Simulation summary

When a Ga vacancy near the interface of pseudomorphic In0.5Ga0.5As on InP(001) (8.1 Å into the In0.5Ga0.5As from interface 1, at a site bonded to 4 As) is calculated with HISS (remark: one site in one model; one charge is only metastable; the defect moves or rebonds away from this site; not converged with the cell's size; the same calculation in HSE06 missed its lab check), the transition level above valence band of In0.5Ga0.5As (+3/+1) is -0.02 eV, the transition level above valence band of In0.5Ga0.5As (+2/+1) is -0.41 eV and the transition level above valence band of In0.5Ga0.5As (+1/0) is 1.15 eV.

When interstitial H near the interface of Al2O3 on cation-terminated In0.5Ga0.5As(001) (4.4 Å into the amorphous Al2O3 from interface 1, the upper cation-terminated (001) face of In0.5Ga0.5As against Al2O3, bonded to 1 O at charge +1, bonded to 1 Al at charge -1) is calculated with HSE (remark: one site in one model; one charge is only metastable; not converged with the cell's size; its depth differs with its charge; this method missed its lab check), the transition level above valence band of In0.5Ga0.5As (+1/0) is 3.76 eV, the transition level below conduction band of In0.5Ga0.5As (+1/0) is -3.24 eV, the transition level above valence band of amorphous Al2O3 (+1/0) is 5.94 eV, the transition level below conduction band of amorphous Al2O3 (+1/0) is -0.50 eV, the transition level above valence band of In0.5Ga0.5As (+1/-1) is 1.53 eV and the transition level below conduction band of In0.5Ga0.5As (+1/-1) is -1.02 eV.